According to r2SCAN meta-GGA, Zr4Fe3Al16 in No. 123 has a largest magnetic moment from the spin density integrated over an atomic sphere of 1.05 μB.

At the r2SCAN+rVV10 level, V4SiTe4 in Pbam shows a largest magnetic moment from the spin density integrated over an atomic sphere of 0.59 μB.

According to r2SCAN meta-GGA, Ba2TiVS6 in No. 164 has a largest magnetic moment from the spin density integrated over an atomic sphere of 0.67 μB.

According to r2SCAN meta-GGA, Ti5MnRh6 in No. 10 has a largest magnetic moment from the spin density integrated over an atomic sphere of 4.01 μB.

At the r2SCAN meta-GGA level, MnRu2Rh9 in No. 2 shows a largest magnetic moment from the spin density integrated over an atomic sphere of 3.60 μB.

At the r2SCAN meta-GGA level, La2Fe2S5 in Cmc21 shows a largest magnetic moment from the spin density integrated over an atomic sphere of 3.39 μB, a mean spin splitting ⟨ΔEs⟩ of the filled bands (topmost 1 eV) of 0.013 eV, a mean spin-splitting energy over the first 1 eV of the unoccupied bands of 0.004 eV and an altermagnetic stabilisation energy, min E_other − min EAM of 3.0 meV per magnetic atom.

At the r2SCAN+rVV10 level, K2TlUTe4 in No. 10 shows a largest magnetic moment from the spin density integrated over an atomic sphere of 2.05 μB.

At the r2SCAN meta-GGA level, ScTiSn in No. 129 shows a largest magnetic moment from the spin density integrated over an atomic sphere of 0.81 μB.

According to r2SCAN+U, K3UO4 in P2/c has a largest magnetic moment from the spin density integrated over an atomic sphere of 0.88 μB.

According to r2SCAN+U, AgNiO(AsO4) in No. 2 has a largest magnetic moment from the spin density integrated over an atomic sphere of 1.31 μB.

According to r2SCAN meta-GGA, TiCrGeC in No. 164 has a largest magnetic moment from the spin density integrated over an atomic sphere of 2.06 μB.

At the r2SCAN meta-GGA level, Mn2Al5 in No. 12 shows a largest magnetic moment from the spin density integrated over an atomic sphere of 3.10 μB.

According to r2SCAN+rVV10, GdAgSe2 in I41md has a largest magnetic moment from the spin density integrated over an atomic sphere of 6.97 μB and an altermagnetic stabilisation energy, min E_other − min EAM of -2.8 meV per magnetic atom.

According to r2SCAN+U, Na2TlPuBr8 in No. 10 has a largest magnetic moment from the spin density integrated over an atomic sphere of 4.79 μB.

At the r2SCAN meta-GGA level, V3CrGa2N2 in P3m1 shows a largest magnetic moment from the spin density integrated over an atomic sphere of 2.16 μB.

According to r2SCAN+rVV10, GaV2Te4 in No. 12 has a largest magnetic moment from the spin density integrated over an atomic sphere of 2.05 μB.

At the r2SCAN meta-GGA level, BaIr2O6 in R3 shows a largest magnetic moment from the spin density integrated over an atomic sphere of 0.47 μB.

At the r2SCAN meta-GGA level, MnRhPd2 in No. 123 shows a largest magnetic moment from the spin density integrated over an atomic sphere of 4.06 μB.

According to r2SCAN meta-GGA, Sc3FeAl3Si2 in No. 189 has a largest magnetic moment from the spin density integrated over an atomic sphere of 1.71 μB.

At the r2SCAN meta-GGA level, Mn2Au5 in C2/m shows a largest magnetic moment from the spin density integrated over an atomic sphere of 4.28 μB.

According to r2SCAN meta-GGA, Nb3FeN in No. 63 has a largest magnetic moment from the spin density integrated over an atomic sphere of 2.05 μB.

At the r2SCAN meta-GGA level, NiV2Se4 in No. 12 shows a largest magnetic moment from the spin density integrated over an atomic sphere of 1.83 μB.

At the r2SCAN+U+rVV10 level, FeIrCl6 in No. 163 shows a largest magnetic moment from the spin density integrated over an atomic sphere of 4.03 μB.

At the r2SCAN+U level, Rb2NpO4 in I4/mmm shows a largest magnetic moment from the spin density integrated over an atomic sphere of 0.96 μB.